Computed values

- K2Rb3CsBr6 in Cmmm: PBE average distance between K and its 8 nearest neighbours 3.603 Å